Q: What does vdW-DF-C09 give for Pt3Ni (P4/mmm, no. 123) (uniaxial ε_[001] = +1.6%, ε⊥ = 0)?
A: The density of states N(E) averaged over approximately EF ± 0.2 eV is 1.627 states/eV per atom, the mean Fermi speed is 3.108 10⁵ m/s, the electron spin polarization in an energy window around EF is -23.28 % and the maximum local spin moment is 0.707 Bohr magnetons.

Task: estimate the HSE06 result for MnAg3 (Pm-3m, no. 221) (remark: not the ground state).
Answer: net magnetic moment μ 1.2 μB/atom

Task: estimate the r2SCAN result for TiFe2Al (P4/mmm, no. 123) (-2.25% equibiaxial strain in (100)) (remark: doubtful: the run may have ended in a false, metastable or unconverged electronic or spin state).
Answer: lowest zone-centre optic mode frequency (negative when imaginary) -437.1 cm-1

Q: What does r2SCAN give for ZrPd2Sb (P63/mmc)?
A: The enthalpy of formation is -0.7 eV per atom.

Task: estimate the SevenNet-l3i5 (machine-learned potential) result for Ti4CrMoNi2 (P4/mmm, no. 123).
Answer: elastic constant C44 38.31 GPa, Poisson's ratio (Voigt–Reuss–Hill average) 0.387, vL (polycrystal) 5.790 km/s, polycrystalline shear wave velocity 2.484 km/s and θD from the mean sound velocity 344.7 K

Q: What does HSE06 give for RbKOsO2F4 (Cm, no. 8) (at 16 GPa)?
A: The theoretical Eg is 3.2 eV.

Task: estimate the PET-MAD-S 1.6 (machine-learned potential) result for Pb2CdSnSe4 (P3m1, no. 156).
Answer: volume 36 Å3/atom

Task: estimate the HSE06 result for CdGePAs (Cc, no. 9).
Answer: volume 24 Å3/atom

Task: estimate the HSE06 result for LaCdPS (R-3m, no. 166) (under +5.4% shear between [0001] and [1-100]).
Answer: theoretical Eg 1.1 eV

Q: What does PBEsol give for LaNa2BiS4 (P2/m, no. 10) (in the unit cell of LaAg2BiS4)?
A: The theoretical Eg is 1.7 eV.

Q: What does r²SCAN+SOC give for GaAlAs2 (P3m1, no. 156)?
A: The theoretical Eg is 1.2 eV.

Q: What does PET-OMat-S (machine-learned potential) give for TaCuGa2 (P4/mmm, no. 123)?
A: The lowest zone-centre optic mode frequency (negative when imaginary) is 103.0 cm-1.